| formula | space group | functional | atomic volume [Å³ per atom] |
|---|---|---|---|
| intermetallic Cu4Al | #166 | EAM (force field) | 12 |